According to BEEF-vdW, MnCu2Ga (110) (space group Fm-3m) (film thickness 8.3 Å) has an electron work function of 4.6 eV.
At the MS-B86bl level, the (100) surface of Sn3Si6C (space group Imm2) (7.8 Å film) shows an electron work function of 4.3 eV.
According to r2SCAN+rVV10, Sc3FeGa3Sn2 (10-10) (space group P-62m) (film thickness 6.0 Å) has an electron work function of 4.1 eV.
At the GGA-PBEsol level, the (100) surface of RuIn3 (space group Pnma) (10.9 Å film) shows an electron work function of 4.3 eV.
According to HSE, a (001) thin film of TaV5W6 (approximately 13 Å thick, {110} in cubic notation, with niobium replacing the outermost vanadium) has an electron work function of 4.9 eV.
At the r²SCAN level, a (101) thin film of MnFe2Al3 (approximately 8 Å thick, {310} in cubic notation, with gallium replacing the outermost aluminum) (remark: doubtful: the cell isn't fully relaxed) shows an electron work function of 4.1 eV.
At the HSE level, a (100) thin film of CaLa2Pd (~11 Å thick, indexed on the ordered crystal's axes, outermost Ca replaced by Sr) shows an electron work function of 2.6 eV.
At the r2SCAN+D3(BJ)-ATM level, La3BiSe2 (10-10) (space group P-3m1) (film thickness 11.4 Å) shows an electron work function of 2.9 eV.
According to HSE, the (110) surface of CrMnAl2 (space group P4mm) (8.2 Å film) has an electron work function of 4.8 eV.
At the SOGGA level, Ta3V2C5 (100) (space group C2/m) (film thickness 17.7 Å) shows an electron work function of 4.2 eV.
At the r²SCAN level, Ti4MoIr5 (110) (space group P4/mmm) (film thickness 4.0 Å) shows an electron work function of 4.5 eV.
According to rVV10, a sheet of ZrTe (space group P4/nmm) (1 layer) has an electron work function of 3.7 eV.